compound, system, method, remark, result
amorphous SiO2 film surface with an areal OH density of 4.1/nm², "reaction Mo(CO)6 → Mo(CO)5* + CO at a full inhibitor layer of butylphosphonic acid (bound by BuPO3H2 + OH* → PC4H10O3* + H2O; 3.4 per nm²), 10 Pa gas pressure, 1.45 nm² cell", transition-state theory on ωB97M-V//r2SCAN+rVV10, "not checked against measurements; from a constrained structure, not a true saddle; one patch of a glass that a learned potential made; the slab has a lower form; with estimated vibrations", log10 of the rate constant of the reaction from the adsorbed state in s⁻¹ (250 °C) -8.8
bare W(110), "reaction AlMe2(OiPr) → AlC4H10O* + CH3* (AlMe2(OiPr) = isopropoxodimethylaluminium) at a full inhibitor layer of (dimethylamino)trimethylsilane (bound by SiMe3(NMe2) → SiC5H14N* + ½ H2; 2.0 per nm²), 1.48 nm² cell, gas at 10 Pa", transition-state theory on optB88-vdW//r2SCAN+rVV10, "not checked against measurements; from a constrained structure, not a true saddle; the top may be a constrained point on the way into the layer; with estimated vibrations", log10 of the rate constant of the reaction from the adsorbed state in s⁻¹ (250 °C) 1.2
amorphous Ta2O5 film surface with an areal OH density of 4.7/nm², "reaction O-H* + MoO2Cl2 → O-MoOCl2(OH)* at a full inhibitor layer of butylphosphonic acid (bound by BuPO3H2 + OH* → PC4H10O3* + H2O; 4.7 per nm²), less one molecule per cell,, 10 Pa gas pressure, 1.27 nm² cell", transition-state theory on optB88-vdW//r2SCAN+rVV10, "not checked against measurements; a surface atom is drawn up, over an unknown barrier; an unconfirmed saddle; one patch of a glass that a learned potential made; the reference layer relaxed to a lower form; the slab has a lower form; with estimated vibrations", log10 of the rate constant of the reaction from the adsorbed state in s⁻¹ (400 °C) -3.9
amorphous HfO2 film surface with an areal OH density of 6.7/nm², "reaction O-H* + Hf(OtBu)4 → O-Hf(OtBu)3* + tBuOH (Hf(OtBu)4 = tetrakis(tert-butoxo)hafnium) at a full inhibitor layer of butylphosphonic acid (bound by BuPO3H2 + OH* → PC4H10O3* + H2O; 3.3 per nm²), 10 Pa gas pressure, 1.19 nm² cell", transition-state theory on rev-vdW-DF2//r2SCAN+rVV10, "not checked against measurements; crowded by its periodic images; from a constrained structure, not a true saddle; one patch of a glass that a learned potential made; other bonds change too; with estimated vibrations", log10 of the rate constant of the reaction from the adsorbed state in s⁻¹ (250 °C) -61.1
"NH2/OH/NH-terminated amorphous Si2N2O (1.7, 3.4 and 3.4 groups/nm², respectively)", "reaction O-H* + Si3H8 → O-SiH2(SiH3)* + SiH4, 10 Pa gas pressure, 1.18 nm² cell", transition-state theory on optB88-vdW//r2SCAN+rVV10, r2SCAN+rVV10 missed its lab check on sticking probabilities; its edge-sharing tetrahedra may be unusually reactive; one patch of a glass that a learned potential made; the slab has a lower form; with estimated vibrations, log10 of the rate constant of the reaction from the adsorbed state in s⁻¹ (250 °C) -3.2
"4H-SiC(0001), with one H on each top Si atom", "reaction Si-H* + MoO2Cl2 → Si-MoO2Cl* + HCl, 0.98 nm² cell, gas at 10 Pa", transition-state theory on ωB97M-V//r2SCAN+rVV10, r2SCAN+rVV10 missed its lab check on sticking probabilities; a lower path may exist; on the hexagonally stacked one of this polytype's two terraces; with estimated vibrations, log10 of the rate constant of the reaction from the adsorbed state in s⁻¹ (250 °C) -15.0
clean TiN(100), "reaction RuCp2 → C10H9Ru* + H* (by C-H scission, with the H going to the surface's N; RuCp2 = bis(cyclopentadienyl)ruthenium) at a full inhibitor layer of trimethoxy(propyl)silane (bound by Si(nPr)(OMe)3 → SiC5H13O2* + CH3O*; 1.7 per nm²), 10 Pa gas pressure, 1.78 nm² cell", transition-state theory on rev-vdW-DF2//r2SCAN+rVV10, not checked against measurements; with estimated vibrations, log10 of the rate constant of the reaction from the adsorbed state in s⁻¹ (250 °C) -5.8
Cu(111) (clean surface), "reaction Hf(OtBu)4 → Hf(OtBu)3* + OtBu* (Hf(OtBu)4 = tetrakis(tert-butoxo)hafnium) at a full inhibitor layer of acetylacetone (enol) (bound by Hacac → C5H7O2* + ½ H2; 2.7 per nm²), 10 Pa gas pressure, 1.48 nm² cell", transition-state theory on rev-vdW-DF2//r2SCAN+rVV10, "not checked against measurements; an unconfirmed saddle; the inhibitors move aside, over an unknown barrier; with estimated vibrations", log10 of the rate constant of the reaction from the adsorbed state in s⁻¹ (250 °C) -4.9
bare Ru(0001), "reaction [C5H14NSi]* + Ru(dmpd)2 → dmpd* + [C5H14NSi]Ru(dmpd)* (Ru(dmpd)2 = bis(2,4-dimethylpentadienyl)ruthenium) at a full inhibitor layer of (dimethylamino)trimethylsilane (bound by SiMe3(NMe2) → SiC5H14N* + ½ H2; 1.9 per nm²), 1.57 nm² cell, gas at 10 Pa", transition-state theory on rev-vdW-DF2//r2SCAN+rVV10, "not checked against measurements; from a constrained structure, not a true saddle; with estimated vibrations", log10 of the rate constant of the reaction from the adsorbed state in s⁻¹ (250 °C) -19.0
amorphous Al2O3 film surface with an areal OH density of 7.2/nm², "reaction [C6H5O]* + MoO2Cl2 → Cl* + [C6H5O]MoO2Cl at a full inhibitor layer of phenol (bound by phenol + OH* → C6H5O* + H2O; 3.6 per nm²), less one molecule per cell,, 10 Pa gas pressure, 1.11 nm² cell", transition-state theory on HSE06-D3(BJ)//r2SCAN+rVV10, "not checked against measurements; from a constrained structure, not a true saddle; one patch of a glass that a learned potential made; the slab has a lower form; the top may be a constrained point on the way into the layer; with estimated vibrations", log10 of the rate constant of the reaction from the adsorbed state in s⁻¹ (400 °C) 5.5
Mo(110) (clean surface), "reaction MoCp2H2 → C10H11Mo* + H* (by C-H scission; MoCp2H2 = bis(cyclopentadienyl)dihydridomolybdenum) at a full inhibitor layer of acetic acid (bound by AcOH → C2H3O* + O* + ½ H2; 3.9 per nm²), less one molecule per cell,, 10 Pa gas pressure, 1.54 nm² cell", transition-state theory on rev-vdW-DF2//r2SCAN+rVV10, "not checked against measurements; the inhibitors move aside, over an unknown barrier; with estimated vibrations", log10 of the rate constant of the reaction from the adsorbed state in s⁻¹ (250 °C) -1.1
"wz-CoO(0001) with 5.7 bridging OH nm⁻², as a model of the native oxide on cobalt", "reaction [C4H9S]* + Ru(EtCp)2 → EtCp* + [C4H9S]Ru(EtCp) (Ru(EtCp)2 = bis(ethylcyclopentadienyl)ruthenium) at a full inhibitor layer of butanethiol (bound by BuSH + OH* → C4H9S* + H2O; 5.7 per nm²), 10 Pa gas pressure, 1.40 nm² cell", transition-state theory on HSE06-D3(BJ)//r2SCAN+rVV10, "not checked against measurements; a structure isn't fully relaxed; from a constrained structure, not a true saddle; with estimated vibrations", log10 of the rate constant of the reaction from the adsorbed state in s⁻¹ (250 °C) -82.8
"native oxide of molybdenum, modeled as amorphous MoO3 with 4.1 OH per nm²", "reaction O-[C3H9Si]* + Hf(NMe2)4 → O-Hf(NMe2)3* + [C3H9Si]NMe2 (Hf(NMe2)4 = tetrakis(dimethylamido)hafnium) at a full inhibitor layer of (dimethylamino)trimethylsilane (bound by SiMe3(NMe2) + H* → SiC3H9* + C2H7N; 2.7 per nm²), less one molecule per cell,, 10 Pa gas pressure, 1.46 nm² cell", transition-state theory on rev-vdW-DF2//r2SCAN+rVV10, "not checked against measurements; from a constrained structure, not a true saddle; its electronic state is in doubt; may be too low, as electrons probably enter the slab's coarsely sampled conduction band; one patch of a glass that a learned potential made; with estimated vibrations", log10 of the rate constant of the reaction from the adsorbed state in s⁻¹ (250 °C) -15.0
"hydroxylated monoclinic ZrO2(-111), with 4.5 bridging OH per nm²", "reaction O-H* + Ru(tmm)(CO)3 → O-Ru(CO)3(tmm·H)* (Ru(tmm)(CO)3 = tricarbonyl(trimethylenemethane)ruthenium) at a full inhibitor layer of butanethiol (bound by BuSH + OH* → C4H9S* + H2O; 3.0 per nm²), less one molecule per cell,, 1.33 nm² cell, gas at 10 Pa", transition-state theory on optB88-vdW//r2SCAN+rVV10, not checked against measurements; an unconfirmed saddle; with estimated vibrations, log10 of the rate constant of the reaction from the adsorbed state in s⁻¹ (250 °C) -1.3
"OH/NH-covered β-Si3N4(0001), with 6.0 OH nm⁻² and 6.0 NH nm⁻²", "reaction O-H* + MoCp2H2 → O-MoH2(C5H5)* + CpH (MoCp2H2 = bis(cyclopentadienyl)dihydridomolybdenum), 10 Pa gas pressure, 1.50 nm² cell", transition-state theory on HSE06-D3(BJ)//r2SCAN+rVV10, r2SCAN+rVV10 missed its lab check on sticking probabilities; the slab has a lower form, log10 of the rate constant of the reaction from the adsorbed state in s⁻¹ (250 °C) -4.6